Calculated properties

When Sb diffusion via vacancies in tantalum nitride (space group P-6m2, #187) (replacing nitrogen, with a nitrogen-site vacancy as its partner) is calculated with r2SCAN (remark: this method missed its lab check; a structure wasn't relaxed in its final electronic state), the activation energy of diffusion at a fixed vacancy concentration is 4.17 eV.
We ran r2SCAN on an O atom (bonded to 1 Ga and 3 Zn; 3.24 Å from the defect) at an O vacancy (charge 0; the missing O was bonded to 2 Ga and 2 Zn; nearest metals Ga at 1.5 Å, Zn at 1.5 Å, Ga at 1.9 Å, Zn at 2.9 Å and Ga at 3.5 Å) in amorphous Ga-Zn oxide (Ga:Zn = 1:2) (remark: not checked against measurements; a learned potential made the glass; with the core hole its sign may differ) and found that its initial-state O 1s binding-energy shift (relative to its element's mean in the defect-free film) is -0.01 eV and its initial-state O 1s binding-energy shift (relative to the same atom without the defect) is 0.02 eV.